reactant complex of the gas-phase ligand exchange Ir(EtCp)(chd) + AlCl3 → Ir(chd)Cl + Al(EtCp)Cl2, singlet; chd: 1,3-cyclohexadiene | PW6B95-D3(BJ)//ωB97X-D3(BJ) (remark: not checked against measurements) | enthalpy relative to the separated reactants at 298 K -73.7 kJ mol⁻¹
reactant complex of the gas-phase reaction Mo(MeCp)(CO)(NO) + cyclo[NHSiH2NHSiH2] → MoH(cyclo[NSiH2NHSiH2])(MeCp)(CO)(NO), singlet; second reactant: a molecular model of a silazane ring of two Si; surface modeled: silicon nitride | PBE0-D3(BJ)//ωB97X-D3(BJ) (remark: not checked against measurements; a structure keeps a stray imaginary mode) | enthalpy relative to the separated reactants at 298 K -176.6 kJ mol⁻¹